{"compound": "tetragonal ordered NaI0.8Br0.2", "space_group": "I4/mmm", "method": "r2SCAN+rVV10", "E(VB) − E(VB−1) [eV]": 0.00}
{"compound": "Dy3Ir3Ga8", "space_group": "Immm", "method": "DFT (r2SCAN)", "small-sphere absorption in water over the 400–700 nm range [μm²/μm³]": 12, "small-sphere absorption in water over the 700–1350 nm range [μm²/μm³]": 5.6}
{"compound": "tetragonal Ta4NiSi", "space_group": "P4/mcc", "method": "DFT (r2SCAN)", "unscreened plasma frequency [eV]": 2.42, "vF,rms [×10⁵ m/s]": 2.23, "ρ·λ [×10⁻¹⁶ Ω m²]": 21.0, "smallest principal plasma frequency [eV]": 2.02, "maximum plasma energy ħω_p [eV]": 3.07, "ρλ along the most favorable axis [×10⁻¹⁶ Ω m²]": 14.4}
{"compound": "tetragonal NiAu3", "space_group": "I4/mmm", "method": "DFT (r2SCAN)", "formation energy [eV atom⁻¹]": 0.10}
{"compound": "tetragonal Ti3Mn4Ga", "space_group": "P4/mmm", "method": "DFT (r2SCAN)", "resistivity × MFP, worst axis [×10⁻¹⁶ Ω m²]": 191}
{"compound": "monoclinic Zr3Ti2Al4", "space_group": "C2/m", "method": "DFT (r2SCAN)", "TCW [K]": -47}
{"compound": "orthorhombic Ag2GeSe2S", "space_group": "Cmc2_1", "method": "r2SCAN+rVV10", "elastic modulus c11 [GPa]": 55.3, "elastic modulus c12 [GPa]": 47.5, "elastic modulus c13 [GPa]": 36.0, "elastic modulus c22 [GPa]": 83.9, "elastic modulus c23 [GPa]": 46.1, "elastic modulus c33 [GPa]": 83.4}
{"compound": "orthorhombic Sc2Fe3Ge4", "space_group": "Fmmm", "method": "DFT (r2SCAN)", "net magnetic moment μ [μB per atom]": 0.71}
{"compound": "NbW4Mo3", "space_group": "Pmmm", "method": "DFT (r2SCAN)", "bulk elastic modulus [GPa]": 282}
{"compound": "YMg4Pd", "space_group": "Pmma", "method": "DFT (r2SCAN)", "number of electrons outside the atoms per formula unit": 0.23}
{"compound": "ilmenite-type zinc metasilicate", "space_group": "R-3", "method": "GW (G0W0@r2SCAN)", "calculated direct gap Eg^dir [eV]": 7.11, "quasiparticle renormalization factor Z at the VBM": 0.81, "spectral weight of the quasiparticle peak at the CBM": 0.85, "calculated SOC-corrected band gap [eV]": 6.90, "calculated Eg^dir (with SOC) [eV]": 7.11}
{"compound": "hexagonal Nb5N6", "space_group": "P6_3/mcm", "method": "DFT (r2SCAN)", "rigidity modulus [GPa]": 164, "elastic modulus (E) [GPa]": 414, "Poisson ratio": 0.26, "density ρ [g/cc]": 7.45, "K [GPa]": 288, "universal anisotropy index A^U": 0.02}
{"compound": "orthorhombic Mg3Ag4Al4", "space_group": "Immm", "method": "DFT (r2SCAN)", "Fermi-level density of states [per eV per atom]": 0.26}
{"compound": "Th2ScB6C3", "space_group": "P6/mmm", "method": "DFT (r2SCAN)", "absorptive part of the interband relative permittivity at 0.5 eV": 30, "absorptive part of the interband relative permittivity at 0.75 eV": 28, "absorptive part of the interband relative permittivity at 1 eV": 25, "absorptive part of the interband relative permittivity at 1.25 eV": 19, "absorptive part of the interband relative permittivity at 1.5 eV": 14, "absorptive part of the interband relative permittivity at 2 eV": 11}
{"compound": "SrCuScSe2S", "space_group": "Cmcm", "method": "hybrid DFT (HSE06)", "calculated bandgap energy [eV]": 1.61}
{"compound": "orthorhombic La2BiInO7", "space_group": "Imma", "method": "DFT (r2SCAN)", "La 5d orbital occupancy per atom": 1.1, "mean energy of the filled lanthanum 5d states measured from the valence band edge [eV]": -2.54, "La 4f orbital occupancy per atom": 0.2, "mean energy of the filled lanthanum 4f states measured from the valence band edge [eV]": -1.70, "Bi 6s orbital occupancy per atom": 1.0, "mean energy of the filled bismuth 6s states measured from the valence band edge [eV]": -8.98}